Simulation summary

Calculations on a (110)-oriented surface of CuHf4Zn in P4/mmm (6.7 Å thin film) with TM yield a density of states within about 0.2 eV of the Fermi energy of 1.292 states/eV per atom. Calculations on a (110)-oriented surface of GaLa2Pd in P4/mmm (7.7 Å thin film) with GGA-PBEsol (remark: doubtful) yield a density of states within about 0.2 eV of the Fermi energy of 0.896 states/eV per atom. Calculations on AlCoPdSc in F-43m with r2SCAN meta-GGA yield a density of states within about 0.2 eV of the Fermi energy of 0.245 states/eV per atom, an average Fermi velocity of 6.358 10⁵ m/s, a DOS spin polarization near EF of 81.54 % and a highest spin magnetic moment among all atomic sites of 1.312 Bohr magnetons. With r2SCAN+rVV10, we obtain for a (110)-oriented surface of IrMnTiZn in F-43m (6.3 Å thin film) (remark: doubtful) a density of states within about 0.2 eV of the Fermi energy of 0.606 states/eV per atom, a DOS spin polarization near EF of -24.81 % and a highest spin magnetic moment among all atomic sites of 4.079 Bohr magnetons. With r2SCAN+SOC, we obtain for a (10-10)-oriented surface of Pd2Sn3Y3 in P-62m (19.6 Å thin film) (remark: doubtful) a density of states within about 0.2 eV of the Fermi energy of 0.567 states/eV per atom. With HSE06 hybrid DFT, we obtain for Pt5Ni4 in C2/m a density of states within about 0.2 eV of the Fermi energy of 0.365 states/eV per atom, a DOS spin polarization near EF of -38.38 % and a highest spin magnetic moment among all atomic sites of 1.345 Bohr magnetons. Calculations on a (110)-oriented surface of AuCu4Y5 in P4/mmm (9.8 Å thin film) with HSE06 hybrid DFT yield a density of states within about 0.2 eV of the Fermi energy of 0.726 states/eV per atom. Calculations on the (11-20) surface of TiWN2 in P3m1 (6.1 Å film) with r2SCAN meta-GGA yield a density of states within about 0.2 eV of the Fermi energy of 0.474 states/eV per atom.